Calculated properties

Compound; System; Functional; Remark; Result
Si; carbon interstitial complexed with the oxygen interstitial, charge 0, Cs symmetry, local vibrational mode: the 3rd highest of 5; DFT (r2SCAN); -; "harmonic vibrational frequency 744 cm-1; harmonic frequency calculated in the 64-atom host supercell with one k-point 749 cm-1; harmonic vibrational frequency with ¹⁸O substituted for ¹⁶O at the defect O atom 709 cm-1"
a-SiO2 surface at a coverage of 4.1 OH/nm²; "band of the Si-O stretch of OH bonded to Si (mixed with the motion of the slab's own bonds; bend of OH bonded to Si; one mode per cell) at the reacting site after the step O-H* + O-SiCl3* → (O)2SiCl2* + HCl (earlier: SiCl4 binds at O-H and loses Cl as HCl), supercell cross-section 1.5 nm²"; r2SCAN+rVV10; "such values missed their lab check in r2SCAN+rVV10; one small patch, and a learned potential made the glass; the product may have lower forms"; "harmonic frequency 1025 cm-1; harmonic wavenumber ν̃ of the deuterated analogue (D instead of H) 997 cm-1"